Q: What does r²SCAN+D3(BJ) give for Br3 Cl1 Sr4 Te2 (Cm)?
A: The highest zone-center phonon frequency of the computed cell is 177.0 cm^-1 and the ΔH_mix relative to Sr2TeBr2 (P-3m1) and Sr2TeCl2 (P-3m1) is 3.488 meV/atom.